compound; space group; system; functional; remark; lowest resonance frequency in phonon scattering from the phase shifts, including broad resonances [THz]
3C-SiC; F-43m; Ba on C's site, charge +4; PBEsol (partly with r2SCAN force constants) + T-matrix; "not checked against measurements; the defect's scattering is probably a little low; a charged defect's resonance can depend on the cell's size; from a small supercell, whose images affect the defect strongly"; 2.0